First-principles data

When an O atom (bonded to 2 In, 1 Ga and 1 Zn; 3.08 Å from the defect) at an O vacancy holding one H (charge +1; as H on metal; the missing O was bonded to 1 In, 1 Ga and 1 Zn; nearest metals In at 1.7 Å, Ga at 2.1 Å, Zn at 2.2 Å, Zn at 2.8 Å and Ga at 3.0 Å) in melt-quenched amorphous InGaZnO4 (quench rate 3 K/ps) is calculated with LAK on r2SCAN geometries (remark: such values missed their lab check; a learned potential made the glass), the oxygen-17 quadrupolar coupling C_Q is -1.91 MHz.